- Hf3B2N (P-3m1), using the Hf3C2N cell parameters: GGA-PBEsol D(E) averaged from about 0.2 eV below to about 0.2 eV above E_F 0.223 states/eV per atom
- TiRhCoGa (F-43m): r²SCAN D(E) averaged from about 0.4 eV below to about 0.4 eV above E_F 0.341 states/eV per atom, electron spin polarization in an energy window around E_F 88.10 %, highest spin magnetic moment among all atomic sites 1.197 Bohr magnetons
- Cd2GeSe4 (Ama2): HSE calculated E_g 0.22 eV
- ordered AlP0.125As0.375Sb0.5 (C2), ε_[010] = -1.5%, uniaxial: MACE-MPA-0 (machine-learned potential) mean atomic volume 25.7 Å3/atom
- ordered Sn0.3125Ge0.625Si0.0625 (P3m1): GGA-PBEsol mean atomic volume 26.2 Å3/atom
- Ta2RuGe2 (P4/mbm), using the Hf2RuGe2 cell parameters: PET-OMat-S (machine-learned potential) bulk modulus K 138 GPa
- ordered Zr0.5Ti0.5NiSi (R3m), using the ZrTiPt2Si2 cell parameters: HSE elastic stiffness coefficient c33 162.3 GPa, elastic stiffness coefficient c44 59.06 GPa, Poisson's ratio (Voigt–Reuss–Hill average) 0.172, longitudinal wave speed c_L in a polycrystal 5.715 km/s, polycrystalline shear wave velocity 3.598 km/s, Debye temperature from elastic constants 452.2 K
- Ba3SrAu2O (C2/m), ε_[010] = -0.5%, uniaxial: MACE-MPA-0 (machine-learned potential) mean atomic volume 33.2 Å3/atom